DFT results

When Lu3Al5O12 (Ia-3d) (ion: Cu, by: interstitial, directions: 1) is calculated with HSE06 (on a learned potential's structures, which DFT didn't relax again where its forces were small, with any size correction from that potential's own relaxations, and in HSE06's lattice), the HSE06 diffusion barrier for interstitial copper along the most favourable path is 0.51 eV.
When Ga2Mo (Fddd, orthorhombic) is calculated with r2SCAN+rVV10, the enthalpy of formation is -0.12 eV atom⁻¹.
When the (0001) surface of Rh3Mo2VTi2C4 (P63/mmc, hexagonal) (slab: large) is calculated with learned potential, on a structure that it relaxed and DFT didn't, the MLIP adsorption energy of H2O at the MLIP-relaxed geometry, without DFT relaxation is -0.47 eV, the MLIP adsorption energy of NH3 at the MLIP-relaxed geometry, without DFT relaxation is -0.99 eV and the ΔE_ads(H2O) − ΔE_ads(NH3) predicted by a machine-learning force field (MLFF) on a structure relaxed by the MLFF rather than DFT is 0.51 eV.
When Li2Ge2O5 (Ccc2) is calculated with r2SCAN+rVV10, the enthalpy of formation is -2.03 eV atom⁻¹.
When a neutral nitrogen vacancy in Nb5Hf11N16 (I4mm, tetragonal) is calculated with PBEsol, the M_tot(with vacancy) − M_tot(pristine) is 0.00 μ_B.
When RuHf6Sb2 (P-62m, hexagonal) is calculated with r²SCAN, the theoretical density is 12.45 g/cc, the ΔE vs. competing phases is 15 meV per atom, the cohesive energy per atom is 6.05 eV atom⁻¹ and the DOS(E_F) is 0.64 per eV per atom.
When MgCsSiTe3 (P-31m, trigonal) is calculated with r2SCAN+rVV10, the theoretical density is 4.36 g/cc, the ΔE vs. competing phases is 2 meV per atom and the cohesive energy per atom is 3.29 eV atom⁻¹.
When ErCa3LiO5 (P21, monoclinic) is calculated with r²SCAN, the enthalpy of formation is -3.20 eV atom⁻¹.
We ran r2SCAN+rVV10 on GaC2H6TeI (P1, triclinic) and found that its theoretical density is 3.41 g/cc, its ΔE vs. competing phases is 23 meV per atom and its cohesive energy per atom is 3.59 eV atom⁻¹.
When ScYSe3 (R3c, rhombohedral) is calculated with r²SCAN, the enthalpy of formation is -2.04 eV atom⁻¹.
When Ga in dilute solid solution in scandium monogermanide (ScGe) (P63/mmc, hexagonal) is calculated with PBEsol, the Ga solution energy E_sol is 0.62 eV, the dissolution energy of gallium at saturation is 0.92 eV, the volume change per Ga solute atom is 1.4 Å3 and the heat of solution at saturation minus that from the element is 0.30 eV.
When Tb2Ba3O6 (P42/mnm, tetragonal) is calculated with r²SCAN, the enthalpy of formation is -3.23 eV atom⁻¹.
We ran optB86b-vdW on Hf3Te2 (P4/mnc) and found that its average volume per atom is 26.0 Å3/atom.
We ran r2SCAN+D4 on the (20-23) surface of Nb2S (P63/mmc) (remark: perhaps lowered by a distortion) and found that its γ_surf is 1.71 J m⁻².
When SnV2I6 (P-31m) is calculated with r2SCAN+rVV10, the theoretical density is 5.21 g/cc, the ΔE vs. competing phases is 62 meV per atom and the cohesive energy per atom is 3.13 eV atom⁻¹.
When Au3CuTi4 (P4/nmm, tetragonal) is calculated with r²SCAN, the shear modulus μ is 68 GPa and the E is 177 GPa.
We ran r²SCAN on GaPt6U (Cmmm, orthorhombic) (remark: the magnetic order is undecided) and found that its total magnetic moment per atom is 0.18 Bohr magnetons per atom.
We ran HSE06 on Cu3NaS2 (Fd-3m, cubic) and found that its calculated min. direct gap is 2.41 eV.
When a neutral oxygen vacancy in PaBiK2O6 (P4/mmm, tetragonal) (O-rich conditions) is calculated with r²SCAN, the formation energy is 1.61 eV.
We ran derived from HSE06, and from the study of self-trapping (r2SCAN+rVV10, with the carrier's self-interaction removed), with any spin-orbit correction on (NH4)2C2O4·H2O (Pba2) and found that its calculated energy gap, corrected for any spin-orbit coupling, minus the depth of the self-trapped hole (STH) state measured from the VBM is 1.30 eV.
We ran r²SCAN on the (10-14) surface of Mo24Se31 (R3, rhombohedral) and found that its r2SCAN-calculated energy of nondissociative adsorption of NH3 is -1.39 eV.
When Sr4Li4Sb3As (Pm, monoclinic) is calculated with DD-RSH-CAM with spin-orbit coupling, the offset of the lowest direct gap above the band gap calculated with DD-RSH-CAM is 0.00 eV.
We ran r²SCAN on HfTi2O6 (Cm) (no spin) and found that its average volume per atom is 11.4 Å3/atom.
We ran r2SCAN+U on MgNiO3 (R-3) and found that its theoretical density is 4.68 g/cc and its ΔE vs. competing phases is 78 meV per atom.
When thorium ditelluride (ThTe2) (Pnma, orthorhombic) is calculated with r²SCAN, the enthalpy of formation is -1.42 eV atom⁻¹.
When GaTeI (P21/c) is calculated with r2SCAN+D4, the area-normalized exfoliation energy is 11.9 meV Å⁻².
When Cd2HgSiO5 (P4/nmm, tetragonal) is calculated with r²SCAN, the incompressibility is 133 GPa.
We ran HSE06 on Zn3Si2P2Se4 (I-42d, tetragonal) and found that its calculated min. direct gap is 2.68 eV and its calculated band gap with SOC is 2.59 eV.
When the (013) surface of Pd7PtIn2Al2 (Pm) is calculated with r2SCAN+rVV10, the γ_surf is 1.66 J m⁻².
When the (021) surface of AlCu2 (Cmcm, orthorhombic) is calculated with r²SCAN, the γ_surf is 1.55 J m⁻².
We ran PBEsol on yttrium disilicate (Y2Si2O7) (C2, monoclinic) and found that its enthalpy of formation is -3.23 eV atom⁻¹.
We ran r²SCAN on PbC2O6 (R-3, rhombohedral) and found that its total magnetic moment per atom is 0.00 Bohr magnetons per atom.